Calculated properties

With DFT (PBEsol), we obtain for fcc Fe [Fm-3m] (remark: not the ground state) a density of states within about 0.2 eV of the Fermi level of 1.597 states/eV per atom, a mean Fermi velocity of 3.788 10⁵ m/s and a largest spin moment on one atom of 0.000 μB. Measurements on it find an ordered moment of 0.7 μB (γ, for Fe, neutron diffraction).